Calculated properties

| formula | system | theory | remark | result |
|---|---|---|---|---|
| amorphous indium gallium zinc oxide with an atomic ratio of In:Ga:Zn = 5:1:3 | O atom (bonded to 2 In and 2 Zn; 2.97 Å from the defect) at an O vacancy (charge +2; the missing O was bonded to 3 In; nearest metals In at 2.3 Å, In at 2.6 Å, In at 2.6 Å, Zn at 2.9 Å and In at 2.9 Å) | r²SCAN | such values missed their lab check; a learned potential made the glass; the sign means little, as η is near 1 | C_Q(¹⁷O) -1.72 MHz; EFG asymmetry parameter η 0.97 |
| the gas-phase dissociative electron attachment e⁻ + TeO2F → TeOF + O⁻ | - | ωB97M-V//ωB97X-D3(BJ) | not checked against measurements | thermochemical threshold E_th(0 K) 0.99 eV |